Computed values

rev-vdW-DF2 run on HfRuBr₆ [P3̄1m, trigonal] (remark: doubtful) finished: harmonic mean of the directional hole effective masses = 5.966 m_e
LDA run on CsBiSSe [R3m, rhombohedral], under biaxial strain of -0.8% in the (0001) plane (remark: doubtful) finished: harmonic mean of the directional hole effective masses = 0.578 m_e
SG4 run on beta-TeO₃, -2.4% [0001] uniaxial strain, lateral dimensions fixed finished: harmonic mean of the directional hole effective masses = 2.340 m_e, strain energy Es = 6.023 meV/atom, uniaxial stress (+ tensile, − compressive) = -6.399 GPa
r²SCAN run on Mg₆GeO₈ [Fm3̄m, cubic], under biaxial strain of +1.6% in the (001) plane (remark: doubtful) finished: harmonic mean of the directional hole effective masses = 1.281 m_e
r²SCAN run on Ag₂Bi₂ZrO₄Se₂ [I4/mmm, tetragonal], +1.5% equibiaxial strain in (001), other strain components zero finished: harmonic mean of the directional hole effective masses = 0.684 m_e, median of the optical transition energies = 4.339 eV, strain energy Es = 6.630 meV/atom, average in-plane stress (tensile positive) = 4.364 GPa
r²SCAN run on In3GaAl6As6Sb4 [C2], +2% uniaxial strain along [100], other dimensions held finished: harmonic mean of the directional hole effective masses = 0.163 m_e, strain energy Es = 3.111 meV/atom, uniaxial stress (+ tensile, − compressive) = 1.835 GPa
rVV10 run on CBrAs [R3m, rhombohedral] finished: harmonic mean of the directional hole effective masses = 0.905 m_e
PBEsol+D3(BJ) run on C6Cl4S4 [P21/c] finished: harmonic mean of the directional hole effective masses = 2.828 m_e
optB88-vdW run on Al₂GeSe [I4̄2d, tetragonal] finished: harmonic mean of the directional hole effective masses = 0.563 m_e
r²SCAN run on Cs₄CdZnGe₂ [C2/m, monoclinic], same cell size and shape as Cs₄CdZnPb₂ (remark: doubtful) finished: harmonic mean of the directional hole effective masses = 0.873 m_e
LDA run on AgGa2S3Cl [Cm] (remark: doubtful) finished: harmonic mean of the directional hole effective masses = 0.937 m_e
r2SCAN-L run on C₁₄H₁₂F₄At₂N₂ [P2₁/c, monoclinic] (remark: doubtful) finished: harmonic mean of the directional hole effective masses = 4.990 m_e